Simulation summary

A (1 1 1)-oriented surface of Sr2NiGe3 (space group Fmmm) was studied in RPBE, where its adsorption energy of N by RPBE equals 0.35 eV.
A (1 0 0)-oriented surface of ErCoC2 (space group Amm2) was studied in RPBE, where its adsorption energy of N by RPBE equals 0.07 eV.
Within RPBE, a (-1 1 3)-oriented surface of Fe2Co13 (space group P-1) is found to have an adsorption energy of N by RPBE of -0.41 eV.
Within RPBE, a (10-10)-oriented surface of DyFe2Al (space group P-3m1) is found to have an adsorption energy of N by RPBE of -1.67 eV.
Nb3Te (space group Pm-3n) was studied in RPBE (remark: −2.17 eV on another face), where its adsorption energy of N by RPBE equals -1.77 eV.
A (0001)-oriented surface of Lu2Zn17 (space group R-3m) was studied in RPBE (remark: relaxed again to a volume 9% larger than its try's), where its adsorption energy of N by RPBE equals -0.56 eV.
A (1 3 1)-oriented surface of CaCuGe3 (space group Cmmm) was studied in RPBE, where its adsorption energy of N by RPBE equals 0.69 eV.
A (10-10)-oriented surface of hexagonal Mn3Sn (space group P63/mmc) was studied in RPBE, where its adsorption energy of N by RPBE equals -1.21 eV.